Calculated properties

## bare Ir(111) slab, Mg atom (in C5H5Mg; bonded to 5 C, and to 3 Ir of the surface) of reacted MgCp2 (split into C5H5Mg (on Ir) and C5H5 (on Ir)), adsorbate coverage of 0.98 per nm²
r2SCAN ΔSCF on r2SCAN+rVV10 geometries results
remark: its lab check passed, but had no case like this; its calibration, in a metal, may not carry over; other products may be lower
Mg 2p3/2 core-level binding energy relative to EF (calibrated against one experimental peak): 49.55 eV

## MgO(111) (hydroxylated, bridging OH: 13.1 nm⁻²), surface Mg atom (bonded to 5 O, and to F of the adsorbate; 1.1 Å below the adsorbate-free surface's top heavy atom; Mg-O 1.99 to 2.16 Å, Mg-adsorbate F 1.96 Å) beside reacted WF6 (split into F5OW (with O from the slab, with no bond to the surface) and F (on Mg)), adsorbate coverage of 1.09 per nm²
PBEsol ΔSCF on r2SCAN+rVV10 geometries results
remark: its lab check passed, but had no case like this; its calibration, in a metal, may not carry over; other products may be lower
EB(Mg 2p3/2) (adsorbate-free surface E_vac = 0, calibrated to one experimental line): 51.72 eV

## Si0.5Ge0.5(100)-2×1 with 1 ML of H (one on every dimer atom), Mg atom (in C5H5Mg; bonded to 5 C, and to Si of the surface) of the adsorbed product of the step Si-H* + MgCp2 → Si-Mg(C5H5)* + CpH, adsorbate coverage of 0.82 per nm²
HSE06 ΔSCF on r2SCAN+rVV10 geometries results
remark: its lab check passed, but had no case like this; one random arrangement of the alloy; its calibration, in a metal, may not carry over; the product may have lower forms
EB(Mg 2p3/2) (adsorbate-free surface E_vac = 0, calibrated to one experimental line): 55.34 eV

## α-Al2O3 (0001) (hydroxylated, bridging OH: 15.3 nm⁻²), Mg atom (bonded to 2 C, and to 3 O of the surface) of intact adsorbed Mg(EtCp)2, adsorbate coverage of 0.73 per nm²
HSE06 ΔSCF on r2SCAN+rVV10 geometries results
remark: its lab check passed, but had no case like this; partly dissociated, with a bond stretched by over 18%; its calibration, in a metal, may not carry over
EB(Mg 2p3/2) (adsorbate-free surface E_vac = 0, calibrated to one experimental line): 53.89 eV